r²SCAN run on rhombohedral CoAg2Cu (#160) finished: lattice constant a = 2.727 Å, lattice constant c = 26.94 Å, density = 9.713 g/cm³, mean distance to the nearest neighbour = 2.623 Å, shortest distance between two atoms = 2.520 Å
LDA run on hexagonal nickel selenide (#176), (0001) surface, film thickness 7.5 Å finished: density of states within about 0.2 eV of the Fermi level = 0.811 states/eV per atom